Computed values

crystal, symmetry, case, functional, calculated VBM–CBM gap [eV]
AlInTe3, Cc, -, DFT-HSE06, 1.62
In2Te6Zr3, C2/m, no spin, DFT-r2SCAN, 0.00
GdO8RbW2, C2/c, -, r²SCAN+U, 4.18
La3Pd4Zn7, Immm, -, DFT-r2SCAN, 0.00
AuGdTe2, P-421m, -, DFT-HSE06, 0.90
Cd2SnSiAs4, I-4, -, an optimally tuned hybrid with spin-orbit coupling, 0.73
MgO4SnZn, P4122, -, DD-r²SCANH with spin-orbit coupling, 5.30
CdIn4P4S, R3m, -, DFT-HSE06, 1.25